Nb3Ta3Sb2 (Pmm2) / r2SCAN / ε_1 at 633 nm 6.3 / absorptive part ε_2 of the complex permittivity for 633 nm light 25
Sn3Te2S (C2/c) / r2SCAN+rVV10 / ε_1 at 633 nm 6.4 / absorptive part ε_2 of the complex permittivity for 633 nm light 45
TcVSe4 (Cm) / r2SCAN+rVV10 / ε_1 at 633 nm 12 / absorptive part ε_2 of the complex permittivity for 633 nm light 8.3
OsTm2B6 (Pbam) / r2SCAN / ε_1 at 633 nm 15 / absorptive part ε_2 of the complex permittivity for 633 nm light 13
AuPr2P3 (Pnma) / r2SCAN / ε_1 at 633 nm 13 / absorptive part ε_2 of the complex permittivity for 633 nm light 15
Mg2Au8In (Immm) / r2SCAN / ε_1 at 633 nm -18 / absorptive part ε_2 of the complex permittivity for 633 nm light 13
La4PTe3 (Cmmm) / r2SCAN+rVV10 / ε_1 at 633 nm 3.3 / absorptive part ε_2 of the complex permittivity for 633 nm light 2.2
PdPbO2 (Imma) / r2SCAN / ε_1 at 633 nm 12 / absorptive part ε_2 of the complex permittivity for 633 nm light 3.7
AuCo2V2 (P4/mbm) / r2SCAN / ε_1 at 633 nm 11 / absorptive part ε_2 of the complex permittivity for 633 nm light 32
Zn5Ag2Rh (I4/mmm) / r2SCAN / ε_1 at 633 nm -9.7 / absorptive part ε_2 of the complex permittivity for 633 nm light 15
La2N (R-3m) / r2SCAN+rVV10 / ε_1 at 633 nm -4.7 / absorptive part ε_2 of the complex permittivity for 633 nm light 9.9
β-AuSe / r2SCAN+rVV10 / ε_1 at 633 nm 7.6 / absorptive part ε_2 of the complex permittivity for 633 nm light 21
AlInZn2Zr2 (P-6m2) / r2SCAN / ε_1 at 633 nm 4.1 / absorptive part ε_2 of the complex permittivity for 633 nm light 19
Ca2Pd4Ge3Bi (P-4m2) / r2SCAN / ε_1 at 633 nm -9.9 / absorptive part ε_2 of the complex permittivity for 633 nm light 11
Au6PdMg2 (C2/m) / r2SCAN / ε_1 at 633 nm -13 / absorptive part ε_2 of the complex permittivity for 633 nm light 11
In2CuPd9 (P4/mmm) / r2SCAN / ε_1 at 633 nm -9.5 / absorptive part ε_2 of the complex permittivity for 633 nm light 19